Calculations on a sheet of NiV2O6 (+1% biaxial strain in its plane) with PBEsol+U yield an electron affinity (EA) of 4.5 eV. Calculations on a free-standing 2D crystal of ZnH₂O₂ with r²SCAN yield an electron affinity (EA) of 1.1 eV. With PBE, we obtain for a free-standing 2D crystal of MnBi₂Te₄ (ε_biax = +1% in plane) an electron affinity (EA) of 4.2 eV. Calculations on a free-standing 2D crystal of MoS₂ (molybdenum disulfide) with rSCAN yield an electron affinity (EA) of 4.5 eV. Calculations on a free-standing 2D crystal of PdTaNbS₆ (+6% uniaxial strain along the shortest lattice vector) with SCAN yield an electron affinity (EA) of 5.9 eV. Calculations on a free-standing 2D crystal of Bi₂InSbTe₆ (ε_biax = +1.5% in plane) with r²SCAN (remark: doubtful) yield an electron affinity (EA) of 4.9 eV. With r²SCAN, we obtain for a free-standing 2D crystal of GeBiInS₄ (remark: doubtful) an electron affinity (EA) of 5.5 eV. With HSE06@PBE, we obtain for a free-standing 2D crystal of MgSn₂O₃ (+2% uniaxial strain along the shortest lattice vector) an electron affinity (EA) of 2.3 eV. With r²SCAN, we obtain for a sheet of CrOCl (+2.4% biaxial strain in its plane) an electron affinity (EA) of 4.8 eV. With HSE03, we obtain for a free-standing 2D crystal of PbSe (lead selenide) an electron affinity (EA) of 3.0 eV. With rSCAN, we obtain for a free-standing 2D crystal of WMoSe₄ an electron affinity (EA) of 3.9 eV. With PBE0@PBE, we obtain for a sheet of BiSbTe3 (-0.5% biaxial strain in its plane) (remark: doubtful) an electron affinity (EA) of 3.7 eV.